Li₂BiAsF₁₂ (space group No. 2), under uniaxial strain of +1% in the [001] direction / vdW-DF / CBM effective mass 2.08 m0
LaLuY₂O₆ (lanthanum lutetium yttrium oxide) (space group No. 6), -3% strain along [010], no Poisson relaxation / LAK / CBM effective mass 1.19 m0
La₃TaO₇ (lanthanum tantalum oxide) (space group No. 65) / vdW-DF-cx (remark: doubtful) / CBM effective mass 0.85 m0
NaSrIn₃P₄ (sodium strontium indium phosphide) (space group No. 215) / r2SCAN+rVV10 / CBM effective mass 0.08 m0
Sn3SO6 (space group P21/m) / LDA / CBM effective mass 0.81 m0
ScInN₂ (scandium indium nitride) (space group No. 166), +3% strain along [0001], no Poisson relaxation / PBE / CBM effective mass 0.38 m0
SnGeSiSe₆ (space group No. 9) / PBE / CBM effective mass 0.33 m0
ZrTi3O8 (space group Cm), +2.4% biaxial strain in the (100) plane, other dimensions held / PBE (remark: doubtful) / CBM effective mass 2.63 m0